Pd8Ni3Pt (No. 1)
functional: EAM (force field)
remark: doubtful: the cell and its end members may not have kept one structure
mixing enthalpy with respect to C2/m Pd2Ni and C2/m Pd2Pt: -2.273 meV/atom

ordered Sn0.5Ge0.5O2 (No. 65), Se(O) (next to 2 Ge and 1 Sn), 1 of 16 replaced
functional: HSE06
calculated largest spacing between adjacent energy levels near the Fermi level: 1.251 eV
calculated gap between the highest occupied and lowest unoccupied levels: 1.251 eV

Ni2Ag2In5Bi(11-20) slab (No. 156), thickness t = 4.5 Å
functional: HSE06
remark: doubtful
DOS within ~0.2 eV of E_F: 0.366 states/eV per atom

Ag4GeSb3Te8 (No. 166), neutral Ge(Te) (next to 3 Ag and 3 Sb), supercell of 32 atoms
functional: r2SCAN
mean outward relaxation of the nearest neighbours around the defect: -0.192 Å
largest displacement of a host atom: 0.194 Å